amorphous In-Zn mixed oxide with a molar In-to-Zn ratio of 1:3, In atom (bonded to 5 O; 3.84 Å from the defect) at an O vacancy with one H 2.1 Å away (charge -1; as H on metal; the missing O was bonded to 2 In and 2 Zn; the metals nearest to the vacant site are Zn at 1.7 Å, In at 2.0 Å, Zn at 2.3 Å, In at 2.6 Å and Zn at 2.6 Å)
functional: r2SCAN meta-GGA
remark: such values missed their lab check, which had only other elements; a learned potential made the glass; it may ionize in a larger cell; metals trap two of the electrons, and in HSE06 such forms are almost never as stable as charge +1
¹¹⁵In C_Q: -129 MHz
quadrupolar asymmetry parameter ηQ: 0.68

In-Ga-Zn oxide (amorphous, 2:3:1 metal atomic ratio), In atom (bonded to 5 O at 2.11 to 2.19 Å), quenched structure 6, no defects
functional: HSE06 on r2SCAN geometries
remark: such values missed their lab check, which had only other elements; a learned potential made the glass
¹¹⁵In C_Q: 332 MHz